Calculations on O vacancy near the amorphous Al2O3/amorphous InGaZn4O7 interface (6.4 angstroms inside the InGaZn4O7 (amorphous) from interface 1) with HSE (remark: one site in one model; a metastable level; the glass itself may hold the carrier; this method missed its lab check) yield a defect level (+1/0) above EV of a-InGaZn4O7 of 1.79 eV. Calculations on H_i point defect near the interface of a-HfO2 on a-InGaZn4O7 (depth of 1.1 Å in amorphous InGaZn4O7 from interface 1, 1 O neighbor(s) in charge state +1, 1 Hf and 1 Zn neighbor(s) in charge state -1) with HSE (remark: one site in one model; one charge is only metastable; the glass itself may hold the carrier; this method missed its lab check) yield a defect level (+1/-1) above EV of a-InGaZn4O7 of 3.26 eV, an EC − Et (+1/-1, a-InGaZn4O7) of -0.79 eV, a defect level (+1/-1) above EV of a-HfO2 of 2.96 eV and an EC − Et (+1/-1, a-HfO2) of 2.59 eV.